Compound; Symmetry; System; Functional; Remark; Result
Si dangling bond (backed by three O) with added O near the interface of SiO2 on Si(110); -; 4.3 Å into the a-SiO2 from interface 2; HSE06 hybrid DFT; one site in one model; "net spin moment (charge state 0) 1 μB; length of the O atom's shortest bond, to Si (charge state 0) 1.653 Å; intrinsic atomic orbital (IAO) charge of the O atom (charge state 0) -0.48 e; largest Hirshfeld spin of one atom, on O (charge state 0) 0.87 μB"
amorphous oxide with a metal composition of In:Ga:Zn = 1:3:6; -; Zn atom (bonded to 4 O at 1.87 to 2.29 Å), quenched, defect-free, sample ID 5; r2SCAN meta-GGA; "such values missed their lab check; a learned potential made the glass"; "quadrupole coupling C_Q of ⁶⁷Zn 36.1 MHz; field-gradient asymmetry η 0.62"
quartz (silicon dioxide); P3_221; complex formed by substitutional B on the Si site and interstitial Li (B_Si–Li_i), most stable geometry for each charge state; r2SCAN meta-GGA; not checked against measurements; "relaxation volume (charge +1, Fermi level at the valence band top) 0.0 Å³; relaxation volume (charge +1, Fermi level at the conduction band bottom) 14.9 Å³"
antipolar o-HfO2 (100) film (Pbca, freestanding, 6 cation layers thick); -; indices for (a, b, c) = (10.0, 5.2, 5.0) Å, 1 NH3(ads) per 26 Å² on each side; one-shot HSE06 on r2SCAN+rVV10 orbitals and geometries; "not checked against measurements; the bare film is only metastable"; energy change from the bare film (per NH3 taken up, negative if favorable) -1.432 eV
amorphous oxide of In and Ga in the atomic ratio 1:2; -; "O atom (bonded to 1 In and 2 Ga; 2.91 Å from the defect) at an O vacancy (charge +2; the missing O was bonded to 2 Ga; nearest metals Ga at 1.9 Å, Ga at 2.7 Å, Ga at 2.8 Å, In at 2.8 Å and Ga at 3.1 Å)"; r2SCAN meta-GGA; "not checked against measurements; a learned potential made the glass; without the cell's charged background, about 0.2 eV higher per unit of positive charge; with the core hole its sign may differ"; "initial-state O 1s binding-energy shift (relative to its element's mean in the defect-free film) 0.13 eV; initial-state O 1s binding-energy shift (relative to the same atom without the defect) 0.12 eV"
amorphous Al2O3 sandwiched between two Mo(110) electrodes; -; "Al atom (bonded to 5 O at 1.80 to 1.99 Å; 5.0 Å into the amorphous Al2O3 from the electrode's outer plane) in a stack"; r2SCAN ΔSCF; "atoms' shifts narrowly missed their lab check; one small model of the interface; the stack has a lower, rebuilt form; the shift's zero is unsure by a few tenths of an eV; the frozen core made Al's shifts 12% off in test molecules"; core-level Al 2p binding-energy shift (relative to the mean line 3 to 5.5 Å from the metal in the amorphous Al2O3) 0.21 eV
amorphous oxide of In and Ga in the atomic ratio 1:1; -; O atom (neighbours Ga at 1.93 Å (which has 6 O), In at 2.09 Å (5 O), In at 2.12 Å (6 O)), pristine structure from quench run 5, 1 eV line broadening, absolute energy scale set by the measured peak of ZnO; r2SCAN with a full core hole; "not checked against measurements; a learned potential made the glass"; "peak cross-section of the O K-edge absorption (1st of 2 peaks) 0.84 Mb; peak cross-section of the O K-edge absorption (2nd of 2 peaks) 0.73 Mb"
free-standing θ-Al2O3(100) slab (C2/m) with 6 cation layers; -; p(2×1), on each face 1 sets of 3 O exchanged for 2 N per 33 Å² cell, hkl on a = 11.8, b = 2.9, c = 5.6 Å; r2SCAN+rVV10; "not checked against measurements; the k-mesh can miss a band edge"; "ionisation energy (mean of both faces) 6.34 eV; electron affinity (mean of both faces) 3.55 eV; computed band gap (counting any surface states) 2.79 eV"
the reaction Mo(CH3)Cl3* + H* → MoCl3* + CH4* on Mo(111); -; -; optB88-vdW//rev-vdW-DF2; this method puts whole depositions too far uphill; reaction energy (each species adsorbed separately) -0.35 eV
amorphous In-Zn oxide (In:Zn = 1:5); -; "Zn atom (bonded to 4 O; 3.75 Å from the defect) at interstitial H (charge -1; as H on metal; nearest metals In at 1.8 Å, Zn at 1.8 Å, Zn at 2.8 Å, Zn at 2.9 Å and Zn at 3.0 Å)"; r2SCAN meta-GGA; "not checked against measurements; a learned potential made the glass; usually not the lowest form at this charge; without the cell's charged background, about 0.2 eV higher per unit of positive charge; with the core hole its sign may differ"; "initial-state Zn 1s binding-energy shift (relative to its element's mean in the defect-free film) -0.21 eV; initial-state Zn 1s binding-energy shift (relative to the same atom without the defect) -0.10 eV"
polar orthorhombic (Pca21) HfO2 with Al on 6.25% of the cation sites and Mo on 3.12% of the cation sites; -; stress-free, one quasi-random Hf29Al2MoO64 cell, single domain, axis 1 the long one and 3 along the polarization as counted from fluorite; DFT (PBEsol); not checked against measurements; "elastic constant C44 84 GPa; elastic constant C55 74 GPa; elastic constant C66 115 GPa"
adsorbate-free ZrN(100); -; ordered monolayer of the thiol C12H26S (R-SH → RS* + ½ H2, R = dodecyl), molecules packed at 4.77 per nm², 1 to a cell; r2SCAN+rVV10 on rev-vdW-DF2 geometries; not checked against measurements; "reaction energy per molecule (from the uncoated surface and the gas, negative if favourable) -2.97 eV; work function of the uncoated surface 2.28 eV"
amorphous In-Ga-Zn oxide (In:Ga:Zn = 1:2:1); -; In atom (bonded to 5 O at 2.10 to 2.21 Å), defect-free, quenched sample 8; HSE06 on r2SCAN geometries; "such values missed their lab check, which had only other elements; a learned potential made the glass"; quadrupole coupling C_Q of ¹¹⁵In 254 MHz
wurtzite AlN(0001) capacitor with short-circuited Pt(111) electrodes; -; 8 cation planes thick, fcc Pt strained to fit the film, abrupt single-domain model, with 1 N added for each outermost cation at its top interface, polarized toward the top interface; LDA on r2SCAN+rVV10 geometries; "the same calculation in HSE06 missed its lab check; an electrode reconstructed"; "electron barrier (interface that the polarization points away from) 3.04 eV; electron barrier (interface that the polarization points toward) 1.98 eV; hole barrier (interface that the polarization points away from) 1.24 eV; hole barrier (interface that the polarization points toward) 2.31 eV"
loss of one H atom from adsorbed CHC to the Rh(100) surface, leaving C2* and H*; -; -; r2SCAN+rVV10//rev-vdW-DF2; not checked against measurements; reaction energy (each species adsorbed separately) 0.73 eV
rupture of the Ge–O linkage of GeH3-OH by HF acting together with H3O⁺ in water; -; 3 additional explicit water molecules, 1 M preassociated etchant, associative pathway; ωB97M-V/SMD//B3LYP-D4; "this method missed its lab check; the change with temperature is unreliable"; "Gibbs energy barrier at 80 °C (largest rise from the reactants or any minimum reached first) 18.8 kJ/mol; log10 of the Eyring rate per bond in s⁻¹ (80 °C, 1 mol/L of preassociated etchant) 10.1"
otherwise bare InN(11-20); -; "reaction H2(g) + C2H5* → H* + C2H6(g) (exchange with a surface group; the molecule's H atom bonds to the surface group's C atom, and the rest of the molecule stays on the surface) at a surface In atom, neighbouring N site occupied by H, cell area 1.40 nm²"; transition-state theory on r2SCAN+rVV10; not checked against measurements; "log10 of the rate of crossing the barrier in s⁻¹ (from the gas at 1 Torr, per free site, 400 °C) -6.3; log10 of the rate of crossing the barrier in s⁻¹ (from the gas at 1 Torr, per free site, 550 °C) -4.5; log10 of the rate of crossing the barrier in s⁻¹ (from the gas at 1 Torr, per free site, 700 °C) -3.3"
monoclinic zirconium dioxide; P2_1/c; complex formed by substitutional Ge on the Zr site and substitutional Mg on the Zr site (Ge_Zr–Mg_Zr), charge -1, spin 1/2, about C1 symmetry, nucleus: Zr with 7 O at 2.05 to 2.31 Å, 3.64 Å from the atom with the most spin; PBEsol on HSE06 geometries; "this charge is never the stable one; the isotropic part is numerically unsure by about 3 MHz; the isotropic part lacks core polarization"; isotropic ⁹¹Zr hyperfine coupling a 3.93 MHz
reaction Pt(CH2CHCH2)2* → Pt(CH2CHCH2)* + CH2CHCH2* on Si-terminated PtSi(011) (axes b < a < c) precovered with 5.7 I per nm²; -; A = 1.58 nm²; harmonic transition-state theory on optB88-vdW//rev-vdW-DF2; "the same calculation in rev-vdW-DF2 missed its lab check on clean surfaces' barriers; the surface itself rearranges; the layer rearranges into a higher form than its reference, and a lower one may exist; an adsorbed state may be short-lived; may be too fast, as any rise to the separated fragments isn't counted"; "log10 of the forward rate constant in s⁻¹ (200 °C) 11.2; log10 of the forward rate constant in s⁻¹ (300 °C) 11.6; log10 of the forward rate constant in s⁻¹ (400 °C) 11.9"
Si–Si bond oxidation in SiH(SiH3)2-SiH3 (Si cluster model) by aqueous HO2⁻; -; +1 explicit H2O, [etchant] = 1 M, multi-step oxidation mechanism; B3LYP-D4/C-PCM; "this method missed its lab check; with so few waters the barrier may be far off"; Gibbs energy rise at 25 °C (between the two points that set ωB97M-V's barrier) 41.4 kJ/mol
solid Pt(C8H5F3NO)2 (C8H5F3NO has SMILES [O-]C(=Cc1ccccn1)C(F)(F)F); -; P-1 phase, molecular solid, 2 formula units in each primitive cell; PBE0-D4//rev-vdW-DF2; the same calculation in rev-vdW-DF2 missed its lab check on differences between like compounds; sublimation enthalpy at 298 K 136.8 kJ/mol
the reaction Al(CH3CH(CH2)CH3)2(CH2CHCH2)* → Al(CH3CH(CH2)CH3)(CH2CHCH2)* + CH3CH(CH2)CH3* on Al-terminated Ni2Al3(10-11); -; -; harmonic transition-state theory on optB88-vdW//rev-vdW-DF2; "the same calculation in rev-vdW-DF2 missed its lab check on barriers; the barrier may be too low, as DFT didn't follow the whole path"; "log10 of the forward rate constant in s⁻¹ (200 °C) 8.9; log10 of the forward rate constant in s⁻¹ (300 °C) 9.5; log10 of the forward rate constant in s⁻¹ (400 °C) 10.0; log10 of the backward rate constant in s⁻¹ (300 °C, per site at unit coverages) 4.4; log10 of the reaction probability per collision from the gas (300 °C) 0.0"
gallium(III) nitride (GaN); P6_3mc; cleavage fracture along a (10-10) sheet of Li_i defects, hexagonal wurtzite, lithium sheet concentration 1.51 atoms per nm² or 1 for every 4 primitive 2D cells, uncharged cell, split between atomic planes spaced 1.84 Å, each surface exposing both Ga and N; PBEsol on rescaled r2SCAN geometries; "not checked against measurements; may be of another magnetic state"; "change in the rigid work of separation per Li atom (from the pure crystal's) -2.16 eV; peak traction (in rigid separation, estimated at r2SCAN's peak opening) 32.4 GPa; relative change in the peak traction (from the pure crystal's, estimated at r2SCAN's peak opening) -10.0 %"
cubic yttria; -; substitutional Zn on the Y site (Zn_Y), on Y bonded to 6 O at 2.28 Å on average, magnetization 1 μB per cell at charge -2 and 0 μB per cell at charge -3; DD-r2SCAN; "it has rearranged away from the named sites; one charge is never the lowest (negative U); the host also self-traps holes; such values missed their lab check"; vertical emission energy if radiative (hole capture at charge -3) 4.46 eV